First-principles data

MoSSe (space group Pnnm, no. 58), free-standing 2D crystal, 2 ML | rVV10 | hole mass (harmonic mean over directions) 1.194 m_e
In5GaP3Sb3 (space group Pmm2, no. 25) | LAK | hole mass (harmonic mean over directions) 0.228 m_e
Mg2Ge2PSbAs2 (space group C2) | DFT (PBEsol) | hole mass (harmonic mean over directions) 0.142 m_e | shear modulus (Hill average) 23.31 GPa | Young's modulus (Hill average) 61.33 GPa | highest zone-centre vibration of the computed cell 355.5 cm⁻¹ | energy of mixing from Mg2Ge2PAs3 and Mg2Ge2PSb3 in the C2 structure 4.742 meV/atom | Poisson's ratio (Hill average) 0.316
In2Al2PSbAs2 (space group Cmm2) | TASK | hole mass (harmonic mean over directions) 0.222 m_e
ReRb2I6 (space group Fm-3m, no. 225) | DFT-LDA (remark: not the ground state) | hole mass (harmonic mean over directions) 1.898 m_e | largest spin moment on one atom 1.935 μB
ordered In0.5Ga0.5Se (space group Pmma, no. 51) | r2SCAN+D3(BJ) | hole mass (harmonic mean over directions) 0.271 m_e
HgPb2S3 (space group C2/m, no. 12) | HISS+SOC (remark: doubtful) | hole mass (harmonic mean over directions) 0.390 m_e
SnSiO4 (space group P63) | PBEsol+D3(BJ) | hole mass (harmonic mean over directions) 2.560 m_e
ordered GeMgSe0.5STe0.5 (space group Cm, no. 8) | DFT (PBEsol) | hole mass (harmonic mean over directions) 0.229 m_e | median energy of the optical transitions 2.680 eV | energy of mixing from Ge2Mg2S3Te and Ge2Mg2Se3Te in the Cm structure 0.806 meV/atom
VMg2I6 (space group C2/m, no. 12), free-standing 2D crystal, 1-layer | HSE12 | hole mass (harmonic mean over directions) 1.077 m_e | largest spin moment on one atom 2.827 μB
ordered CdGeAs0.5P1.5 (space group C2, no. 5) | DFT (PBEsol) | hole mass (harmonic mean over directions) 0.103 m_e | median energy of the optical transitions 3.266 eV | energy of mixing from CdGeP2 and CdGeAs2 in the I-42d structure 2.859 meV/atom
ordered WS1.5Te0.5 (space group P2/m, no. 10), free-standing 2D crystal, 1-layer | rev-vdW-DF2 | hole mass (harmonic mean over directions) 2.692 m_e
SnCs2Cl4I2 (space group I4/mmm, no. 139) | DFT (PBEsol) | hole mass (harmonic mean over directions) 1.049 m_e | shear modulus (Hill average) 5.34 GPa | Young's modulus (Hill average) 13.81 GPa | elastic constant C11 20.53 GPa | elastic constant C12 7.31 GPa | elastic constant C13 9.02 GPa
BiCdRbBr5Cl (space group P1, no. 1) | DFT (PBEsol) (remark: doubtful) | hole mass (harmonic mean over directions) 5.219 m_e
PtPdOCl2 (space group C2/c, no. 15) | DFT (PBEsol) | hole mass (harmonic mean over directions) 1.655 m_e | energy of mixing from Pd2OCl2 and Pt2OCl2 in the I41/amd structure -3.280 meV/atom
ordered BeSe0.5Te0.5 (space group I-42d, no. 122) | GLLB-SC | hole mass (harmonic mean over directions) 0.453 m_e
ordered Hf0.8Zr0.2S0.2Se1.8 (space group Cm, no. 8) | rev-vdW-DF2 | hole mass (harmonic mean over directions) 0.542 m_e | energy of mixing from Hf5SSe9 and Zr5SSe9 in the Cm structure 1.426 meV/atom
AsSeCl (space group P3m1, no. 156), free-standing 2D crystal, 2 ML | rev-vdW-DF2 | hole mass (harmonic mean over directions) 0.826 m_e
HfTeSe4 (space group P2/m, no. 10) | LAK (remark: doubtful) | hole mass (harmonic mean over directions) 0.278 m_e
InBiSb2Se6 (space group Cm, no. 8), free-standing 2D crystal, 1-layer | rVV10 | hole mass (harmonic mean over directions) 0.832 m_e
ordered Al2Sn0.5Si0.5Se (space group I-4, no. 82) | r2SCAN-L | hole mass (harmonic mean over directions) 0.523 m_e | energy of mixing from Al2SiSe and Al2SnSe in the I-42d structure 12.81 meV/atom
ScSbSe3 (space group R3m, no. 160) | rVV10 | hole mass (harmonic mean over directions) 0.578 m_e
Zn2CsBO3Cl2 (space group R32, no. 155) | PBEsol+D3 | hole mass (harmonic mean over directions) 2.207 m_e | shear modulus (Hill average) 11.53 GPa | Young's modulus (Hill average) 31.34 GPa | elastic constant C11 96.94 GPa | elastic constant C12 45.88 GPa | elastic constant C13 25.61 GPa
ordered Cs0.5Rb0.5AuS0.5Se0.5 (space group Pm, no. 6) | r2SCAN meta-GGA (remark: doubtful: two programs disagree under PBEsol) | hole mass (harmonic mean over directions) 0.393 m_e